First-principles data

Within r2SCAN meta-GGA, a (001) slab of Ga1 Se8 Ti2 V2 (Imm2, #44) (terminated by 2 Se over 2 Se and 2 Ti, from the bulk band edges) is found to have a valence band maximum below the vacuum level of 5.3 eV.
A (10-11) slab of B6 Ba2 Mg1 O12 (R-3, #148) (terminated by O over O and 2 B) was studied in r2SCAN meta-GGA, where its perpendicular relaxation of the outermost oxygen atoms away from the slab's central plane equals -0.85 Å.
Within r²SCAN with HSE06 band edges, a nickel dopant on a tellurium site (Ni_Te) in Ba1 Ge1 O6 Te1 (P-6c2, #188) (remark: further charges may be stable) is found to have a (+/0) charge transition level above the VBM of 0.86 eV, a (+/0) charge transition level below the CBM of 4.09 eV, a (0/-) charge transition level above the VBM of 1.72 eV, a (0/-) charge transition level below the CBM of 3.23 eV, a (-/2-) charge transition level above the VBM of 2.65 eV and a (-/2-) charge transition level below the CBM of 2.30 eV.
Within r²SCAN with HSE06 band edges, a carbon dopant on an oxygen site (C_O) in Ga1 N1 O1 Zn1 (Pca2_1, #29) (equilibrated with the crystal's decomposition phases) is found to have a defect formation enthalpy with the Fermi energy at midgap of 4.25 eV.